According to optB88-vdW, Zr$_2$CoNi (P2$_1$/m) (+1% (001) biaxial strain, out-of-plane dimension fixed) has a density of states within about 0.2 eV of the Fermi energy of 0.861 states/eV per atom. At the r2SCAN+rVV10 level, CsLiMgO$_2$ (C2/m) shows a theoretical E$_g$^dir of 4.457 eV.